DFT results

rhombohedral NbMo (R-3m); r²SCAN; density 9.118 g cm⁻³; mean nearest-neighbor separation 2.734 Å; unit cell dimension a 3.100 Å; c-axis lattice parameter 12.40 Å; minimum distance from Mo to any other atom 2.734 Å